Q: What does r2SCAN give for an In atom (bonded to 6 O; 3.92 Å from the defect) at interstitial H (charge -1; as H on metal; nearest metals In at 1.9 Å, In at 2.0 Å, Zn at 3.1 Å, Zn at 3.2 Å and In at 3.3 Å) in amorphous indium gallium zinc oxide with an atomic ratio of In:Ga:Zn = 2:1:2 (remark: such values missed their lab check, which had only other elements; a learned potential made the glass; the structure isn't a minimum in HSE06; usually not the lowest form at this charge; the sign means little, as η is near 1)?
A: The nuclear quadrupole interaction constant C_Q(¹¹⁵In) is -152 MHz and the electric field gradient asymmetry parameter is 0.94.

Q: What does CCSD(T)//ωB97X-D3(BJ) give for the gas-phase dissociative electron attachment e⁻ + LaCl3(PH3) → LaCl2(PH3)⁻ + Cl (remark: not checked against measurements; a ground state's spin is unsure)?
A: The minimum energy thermochemically required for the reaction at 0 K is 4.39 eV.

Q: What does DD-PBE0 on HSE06 geometries give for B on Si's site next to a vacancy of Si in zinc-blende SiGe (space group F-43m) (an ordered alloy, charge 0, spin 1/2, about Cs symmetry, nucleus: Si with 4 Ge at 2.39 to 2.44 Å, 5.91 Å from the atom with the most spin, mean of 2 alike)?
A: The integrated spin magnetization in the atom's Voronoi volume is 0.032 electrons.

Q: What does rev-vdW-DF2//r2SCAN+rVV10 give for the reaction [CH3O3S]* + Ru(EtCp)2 → EtCp* + [CH3O3S]Ru(EtCp) (Ru(EtCp)2 = bis(ethylcyclopentadienyl)ruthenium) at a full inhibitor layer of methanesulfonic acid (bound by MeSO3H + OH* → CH3SO3* + H2O; 0.7 per nm²) on methyl-terminated amorphous SiO2 with residual OH (2.8 Si-CH3 and 1.4 OH per nm²), a model of SiOCH (1.45 nm² supercell) (remark: not checked against measurements; a higher saddle may lie on the way; from a constrained structure, not a true saddle; one patch of a glass that a learned potential made; the slab may have a lower form)?
A: The TS energy relative to separated reactants is 3.37 eV and the reaction barrier from the adsorbed state is 3.96 eV.

Q: What does r2SCAN molecular dynamics give for one impact of a neutral 25 eV F atom on clean Cu(111) (normally incident on a substrate at 0 K, aimed 0.1 Å off the outermost copper atom, along a line 0.10 Å from top-layer copper and 1.36 Å from copper 2.1 Å beneath the top, depths from the outermost substrate atom, negative on the vacuum side) (remark: the pseudopotentials make the closest collision's repulsion too low; one trajectory, not a mean)?
A: The depth of the incident particle at 0.5 fs is -2.81 Å, the depth of the incident particle at 4.3 fs is -2.18 Å, the depth of the incident particle at 8 fs is -1.55 Å, the depth of the incident particle at 12.5 fs is -1.01 Å, the depth of the incident particle at 15 fs is -1.10 Å and the depth of the incident particle at 21.7 fs is -1.72 Å.

Q: What does r2SCAN-D4//ωB97X-D3(BJ) give for the Cl⁻ + IrO2Cl⁺ ion-pair channel of gas-phase IrO2Cl2 under electron impact (remark: not checked against measurements)?
A: The minimum energy thermochemically required for the reaction at 0 K is 8.20 eV.

Q: What does r2SCAN+rVV10 give for TiO2:Sn (rutile, 1 Sn_Ti in 8 f.u.) ((001)-oriented film under 0% biaxial strain, space group C2/m) (remark: not checked against measurements)?
A: The effective coordination number (ECN) of tin is 6, the maximum deviation of tin from its ideal crystallographic position is 0.00 Å and the maximum deviation of oxygen from its ideal crystallographic position is 0.09 Å.

Q: What does r2SCAN+rVV10 give for Co(0001) surface?
A: The workfunction is 5.11 eV.

Task: estimate the r2SCAN on HSE06 geometries result for a Ga atom occupying a Hf lattice site in HfZrO4 (space group Pc) (polar orthorhombic phase, Hf and Zr in alternate (001) planes, charge +1, spin 1, about C1 symmetry, nucleus: O with 1 Ga at 2.01 Å, 1 Zr at 2.35 Å and 1 Hf at 2.47 Å, with the most spin) (remark: a lower, rearranged state exists).
Answer: oxygen-17 quadrupole coupling constant (QCC) -12.2 MHz and integrated spin magnetization in the atom's Voronoi volume 0.821 electrons

Q: What does r2SCAN-D4//ωB97X-D3(BJ) give for the reaction PdOF(g) → PdO(g) + F(g) (remark: not checked against measurements)?
A: The bond dissociation energy D_0 is 4.24 eV.

Task: estimate the r2SCAN on r2SCAN+rVV10 geometries result for a free-standing HfO2 slab (parent phase: tetragonal P42/nmc, orientation: (001), cation layers: 6) (3.6 × 3.6 × 5.2 Å cell setting, each surface with 1 × (2 N in place of 3 O) per 25 Å² cell) (remark: not checked against measurements).
Answer: bulk energy of the parent phase with respect to monoclinic P21/c bulk 147.5 meV per cation

Q: What does HSE06 give for interstitial O near the a-SiO2/a-InGaZnO4 interface (InGaZnO4 (amorphous), 6.2 Å in from interface 2, first coordination shell 1 In + 1 O + 1 Zn at defect charge +2 vs. 2 Ga + 1 In + 1 Zn at -2) (remark: one site in one model)?
A: The total spin magnetic moment (q = +1) is 1 Bohr magnetons, the nearest-neighbour distance of the O atom (O–O), q = +1 is 1.303 Å, the IAO atomic charge of O for the defect in charge state +1 is -0.35 e and the max. Hirshfeld spin per atom (O, q = +1) is 0.49 Bohr magnetons.

Q: What does RPBE-D3//r2SCAN+rVV10 give for HBr on hydroxylated α-Al2O3(0001) with 15.3 bridging OH per nm² (coverage 0.73 per nm², reacted: split into Br (unbound) and H (on O), 1 Br-H bond opened) (remark: not checked against measurements; other products may be lower)?
A: The reactive chemisorption energy, gas-phase reference (negative = exothermic) is -1.11 eV.

Task: estimate the r2SCAN-D4/SMD//B3LYP-D4 result for Si-N bond scission by aqueous HCl in Si(NHSiH3)3-NH2 (a model cluster for Si3N4) (reactants plus 3 explicit H2O, preformed etchant complex conc. 1 M, associative mechanism) (remark: this method missed its lab check).
Answer: relative Gibbs energy of the pre-reactive complex (25 °C, separated reactants as zero) -31.3 kJ/mol, G(TS1) − G(separated reactants) for Si–Cl formation at 25 °C 19.2 kJ/mol, G_rel of the intermediate (adduct, 25 °C, separated reactants as reference) 5.8 kJ/mol, ΔG_TS2 relative to the free reactants (Si-N breaking, T = 25 °C) 30.7 kJ/mol and Gibbs energy ΔG of the post-reactive complex relative to the reactants at infinite separation (25 °C) 3.9 kJ/mol

Task: estimate the r2SCAN+rVV10 result for a surface Ru atom (bonded to 6 Al and 4 Ru, and to Sn of the adsorbate; level with the adsorbate-free surface's top heavy atom) beside intact adsorbed SnCl4 on clean RuAl(110) slab (adsorbed at an areal density of 1.00/nm²) (remark: partly dissociated, with a bond stretched by over 18%; at best metastable, as a reacted form is lower).
Answer: Ru-Al bond length (min) 2.55 Å, maximum Ru–Al bond length 2.58 Å, min. Ru-Ru bond distance 2.92 Å, longest Ru–Ru bond 3.01 Å and surface–adsorbate Ru–Sn bond length 2.54 Å

Q: What does r2SCAN give for H_i in low-density a-InGaZnO4 (ρ = 5.53 g/cm³) (q = -1, d(H–Zn) = 1.62, 1.76 Å, d(H–In) = 2.21 Å, nearest H···O = 2.47 Å) (remark: a learned potential made the glass; this method's wavenumbers just missed their lab check)?
A: The highest harmonic vibrational frequency of H is 1652 cm^-1 and the QTAIM charge of H is -0.46 e.

Task: estimate the HSE06 result for a Mg atom occupying a Si lattice site in Si2CN4 (space group Aea2) (remark: a charge may not be stable; the host's gap may be too narrow).
Answer: E(0/−1) - E_VBM 0.78 eV and E_CBM - E(0/−1) 5.03 eV

Task: estimate the r2SCAN+rVV10 result for a short-circuited Mo(110)/ZrO2(001)/Mo(110) capacitor with a polar Pca2_1 film (6 cation planes thick, bcc Mo strained to fit the film, abrupt single-domain model, polarization counted from cubic fluorite, planes counted from the interface that the polarization points away from) (remark: not checked against measurements).
Answer: average cation Bader charge in cation layer 1 2.45 e, average cation Bader charge in cation layer 2 2.68 e, average cation Bader charge in cation layer 3 2.68 e, average cation Bader charge in cation layer 4 2.68 e, average cation Bader charge in cation layer 5 2.67 e and average cation Bader charge in cation layer 6 2.27 e

Q: What does optB86b-vdW on r2SCAN geometries give for vacancy-mediated migration of Co in W (space group Im-3m) (substituting for W, as a complex with a vacant W site) (remark: the same calculation in r2SCAN missed its lab check on differences between solutes)?
A: The activation energy for diffusion including vacancy formation, thermal equilibrium vacancies is 4.70 eV and the activation energy of diffusion at a fixed vacancy concentration is 1.43 eV.

Q: What does PBEsol give for Ta segregated at the fcc Ir Σ5 (210)[001] symmetric tilt GB (1.21 solute atoms/nm²) (remark: the same calculation in r2SCAN missed its lab check)?
A: The segregation energy at the most stable site, relative to the most stable site in bulk Ir (negative = bound) is -0.18 eV.

Q: What does rev-vdW-DF2//r2SCAN+rVV10 give for RuO4 adsorbed on a full inhibitor layer of pivalic acid (bound by tBuCOOH + NH2* → C5H9O2* + NH3; 3.4 per nm²), less one molecule per cell, on amorphous Si3N4 with 4.3 NH2 and 4.3 NH per 100 Å² of surface (1.16 nm² supercell) (remark: not checked against measurements; one patch of a glass that a learned potential made; the slab has a lower form)?
A: The molecular adsorption energy (negative if bound) is -0.59 eV.

Q: What does LDA on r2SCAN+rVV10 geometries give for the (21-30) 180° domain wall in wurtzite CuI (IDB*-type boundary kinked every 2½ cells, advancing by displacement of its kinks, biaxially strained by +3% in the plane normal to the polar axis) (remark: not checked against measurements)?
A: The E_DW is 53.6 mJ/m² and the domain-wall sideways-motion barrier per unit area (entire wall advancing one step) is 48.6 mJ/m².

Q: What does HSE06 give for O-doped wurtzite Al0.67Sc0.33N with O on 12.5% of anion sites and charge-compensating vacancies on 4.17% of cation sites (fully relaxed, single Al30Sc16N42O6 SQS) (remark: the same calculation in r2SCAN+rVV10 missed its lab check)?
A: The piezoelectric coupling coefficient k_t^2 is 21.9 %.

Q: What does RPBE on rescaled r2SCAN geometries give for an unsupported Ø 0.82 nm nanowire with [110] axial orientation, made of WSi2 (space group I4/mmm) (18 atoms/cell, cell formula W6Si12, 300 K, I ∥ wire axis) (remark: not checked against measurements; partly reconstructed from the ideal cut)?
A: The ballistic electrical conductance for a chemical potential shift of -0.2 eV is 4.00 G₀, the ballistic electrical conductance for a chemical potential shift of -0.1 eV is 4.07 G₀, the ballistic electrical conductance for a chemical potential shift of +0.1 eV is 4.59 G₀ and the ballistic electrical conductance for a chemical potential shift of +0.2 eV is 4.74 G₀.